Fm-3m Au(100) on P4/nmm PbClF(001); r2SCAN+rVV10 (remark: this method failed a lab check: work of separation); work per unit area to separate the interface into two free surfaces: 0.496 J m⁻²
film of lanthanum copper oxyselenide (100) on lead fluorobromide (001); r2SCAN+rVV10; work per unit area to separate the interface into two free surfaces: 0.447 J m⁻²; d$_{min}$ (film–substrate): 3.25 Å; interfacial dipole energy: -0.721 eV